First-principles data

4H-carborundum (space group No. 186), defect pair of C on the Si site and a B-on-Si substitution (CSi–BSi), 4H polytype, charge 0, spin 1/2, on the quasi-cubic site of Si and the quasi-cubic site of Si, about C1 symmetry, nucleus: C with 4 Si at 1.88 to 1.90 Å, 2.94 Å from the atom with the most spin / DD-PBE0 on HSE06 geometries / isotropic HFCC for ¹³C 13.2 MHz / axial component b of the carbon-13 hyperfine tensor (A∥ = a + 2b) 5.15 MHz / site spin magnetisation (Voronoi-cell integration) 0.045 electrons
diamond (carbon), defect pair of substitutional Be and substitutional Al (BeC–AlC), charge 0, spin 1/2, about Cs symmetry, nucleus: C with 4 C at 1.53 to 1.54 Å, 2.41 Å from the atom with the most spin, mean of 2 alike / DD-PBE0 on HSE06 geometries / isotropic HFCC for ¹³C 16.9 MHz / axial component b of the carbon-13 hyperfine tensor (A∥ = a + 2b) 4.91 MHz / site spin magnetisation (Voronoi-cell integration) 0.034 electrons